First-principles data

Q: What does DFT (PBEsol) give for Sb substituting for Ag in hcp Ag (P63/mmc) (5.56% Sb)?
A: The DOS near E_F (about ±0.4 eV) is 0.281 states/eV per atom.

Q: What does SOGGA give for Al on the Zn site (Al_Zn) (12-fold site) in monoclinic YPd₄Zn₈ (#12) (1 in 16)?
A: The DOS near E_F (about ±0.4 eV) is 0.431 states/eV per atom.

Q: What does r2SCAN+rVV10 give for Ca substituting for Cr in C11b Cr2Al (I4/mmm) (1 in 18)?
A: The DOS near E_F (about ±0.4 eV) is 0.730 states/eV per atom.

Task: estimate the HSE06 hybrid DFT result for tetragonal Sr₃Ca₄Zn (#123).
Answer: DOS near E_F (about ±0.4 eV) 0.934 states/eV per atom

Task: estimate the DFT-LDA result for neutral N in an interstitial position (Nᵢ) in cubic LaMnAl₃ (#221) (40-atom cell).
Answer: DOS near E_F (about ±0.4 eV) 0.351 states/eV per atom

Q: What does r2SCAN meta-GGA give for a neutral Al-site vacancy (V_Al) in tetragonal Nb₂Al (#140) (24-atom cell)?
A: The DOS near E_F (about ±0.4 eV) is 0.767 states/eV per atom.

Task: estimate the DFT (PBEsol) result for a neutral Sb-site vacancy (V_Sb) in tetragonal Nb₅Ga₂Sb (#140) (32-atom cell).
Answer: DOS near E_F (about ±0.4 eV) 0.605 states/eV per atom

Task: estimate the optB88-vdW result for monoclinic CaPdAu (#12).
Answer: DOS near E_F (about ±0.4 eV) 0.369 states/eV per atom

Task: estimate the DFT-LDA result for Fe on the Ge site (Fe_Ge) in tetragonal molybdenum digermanide (1 in 18).
Answer: DOS near E_F (about ±0.4 eV) 0.416 states/eV per atom, spin polarisation of the electronic states near the Fermi level -13.16 %, net spin magnetic moment per cell 3.977 μB and largest local magnetic moment (spin contribution) 2.818 μB

Task: estimate the HSE06 hybrid DFT result for rhombohedral Ti₃W₃Al₂ (#155).
Answer: DOS near E_F (about ±0.4 eV) 0.663 states/eV per atom

Q: What does DFT (PBEsol) give for tetragonal V₃C₂ (#127)?
A: The DOS near E_F (about ±0.4 eV) is 0.505 states/eV per atom, the Voigt–Reuss–Hill shear modulus is 193.4 GPa, the VRH Young's modulus is 480.0 GPa, the C11 is 579.0 GPa, the C12 is 147.7 GPa and the C13 is 197.5 GPa.

Task: estimate the DFT-LDA result for Bi on the Pd site (Bi_Pd) in cubic Pd₃In (#221) (1 in 24).
Answer: DOS near E_F (about ±0.4 eV) 0.491 states/eV per atom

Q: What does DFT (PBEsol) give for triclinic IrIn₆Se₂S (#1)?
A: The DOS near E_F (about ±0.4 eV) is 0.238 states/eV per atom, the Voigt–Reuss–Hill shear modulus is 13.37 GPa, the VRH Young's modulus is 35.69 GPa and the Poisson's ratio (Hill) is 0.335.

Q: What does BEEF-vdW give for a neutral Ni-site vacancy (V_Ni) in tetragonal MgCoNi₂C (#123) (30-atom cell)?
A: The DOS near E_F (about ±0.4 eV) is 0.588 states/eV per atom.

Task: estimate the DFT (PBEsol) result for La on the Sr site (La_Sr) (7-fold site) in orthorhombic SrCu (#62) (1 in 16).
Answer: DOS near E_F (about ±0.4 eV) 0.584 states/eV per atom

Task: estimate the GFN1-xTB (tight binding) result for a neutral W vacancy (site 2 of 3) in NbW3Se7Te (P3m1) (48-atom cell).
Answer: DOS near E_F (about ±0.4 eV) 0.436 states/eV per atom

Q: What does r2SCAN meta-GGA give for a neutral Ge-site vacancy (V_Ge) (next to 4 Ni, 4 Pd and 1 Si) in tetragonal PdNi₂Ge₂Si (#99) (24-atom cell)?
A: The DOS near E_F (about ±0.4 eV) is 0.478 states/eV per atom.

Task: estimate the DFT (PBEsol) result for a neutral Zr-site vacancy (V_Zr) (next to 2 Sc and 9 Zr) in orthorhombic ScZr₇ (#71) (24-atom cell).
Answer: DOS near E_F (about ±0.4 eV) 1.185 states/eV per atom

Q: What does DFT (PBEsol) give for a neutral Ca-site vacancy (V_Ca) in tetragonal BaCaMgAu₂ (#119) (25-atom cell)?
A: The DOS near E_F (about ±0.4 eV) is 0.584 states/eV per atom.

Q: What does DFT (PBEsol) give for a neutral Zr vacancy (site 3 of 3) in HfZr2N3 (P-6m2) (48-atom cell)?
A: The DOS near E_F (about ±0.4 eV) is 0.259 states/eV per atom.

Task: estimate the DFT (PBEsol) result for a neutral N-site vacancy (V_N) (site 3 of 3) in rhombohedral B₅N₃P₂ (#160) (40-atom cell).
Answer: DOS near E_F (about ±0.4 eV) 0.050 states/eV per atom

Q: What does r2SCAN meta-GGA give for monoclinic Mg₄LaZn₈ (#12)?
A: The DOS near E_F (about ±0.4 eV) is 0.271 states/eV per atom.

Q: What does r2SCAN meta-GGA give for Nb substituting for Pd in TiPdGe (P-62m) (16.7% Nb)?
A: The DOS near E_F (about ±0.4 eV) is 0.577 states/eV per atom.

Q: What does HSE06 hybrid DFT give for trigonal Ba₂SrAg₆ (#162)?
A: The DOS near E_F (about ±0.4 eV) is 0.350 states/eV per atom.

Q: What does DFT-LDA give for Heusler MnFe₂Si?
A: The DOS near E_F (about ±0.4 eV) is 0.906 states/eV per atom, the spin polarisation of the electronic states near the Fermi level is 77.51 % and the largest local magnetic moment (spin contribution) is 2.361 μB.

Task: estimate the DFT (PBEsol) result for a neutral Si interstitial in Mg3Y3PtSi2 (P-62m) (27-atom cell).
Answer: DOS near E_F (about ±0.4 eV) 0.392 states/eV per atom

Task: estimate the optB88-vdW result for Sn on the Ni site (Sn_Ni) in hexagonal nickel nitride (1 in 18).
Answer: DOS near E_F (about ±0.4 eV) 0.591 states/eV per atom

Q: What does r2SCAN meta-GGA give for Cd on the Sn site (Cd_Sn) in tetragonal Pd₉Ag₂Sn (#123) (1 in 4)?
A: The DOS near E_F (about ±0.4 eV) is 0.815 states/eV per atom.

Task: estimate the HSE06 hybrid DFT result for Ru2Ni3PtAl6 (P4/mmm).
Answer: DOS near E_F (about ±0.4 eV) 0.237 states/eV per atom

Q: What does TPSS give for a neutral Mo-on-Te antisite defect (Mo_Te) (site 1 of 2) in trigonal ZrMo₃S₆Te₂ (#156) (36-atom cell)?
A: The DOS near E_F (about ±0.4 eV) is 0.382 states/eV per atom.

Task: estimate the DFT (PBEsol) result for Sc on the Fe site (Sc_Fe) in tetragonal FeSi₂ (iron disilicide) (#123) (12.5% Sc).
Answer: DOS near E_F (about ±0.4 eV) 0.493 states/eV per atom, spin polarisation of the electronic states near the Fermi level 11.14 %, net spin magnetic moment per cell 2.175 μB and largest local magnetic moment (spin contribution) 0.370 μB

Task: estimate the DFT (PBEsol) result for Fe substituting for Rh in RhAuSn2 (P-3m1) (1 in 9).
Answer: DOS near E_F (about ±0.4 eV) 0.488 states/eV per atom, spin polarisation of the electronic states near the Fermi level -5.75 % and largest local magnetic moment (spin contribution) 1.489 μB